First-principles data

* an O vacancy in amorphous InGaZnO4 of low density (5.24 g/cm³), mean over sites: HSE06 (relaxed in HSE06) (remark: a learned potential made the glass; probably too shallow; leaves out levels buried in the valence band, so may be too shallow) filled KS defect level vs. CBM, q = 0 -1.76 eV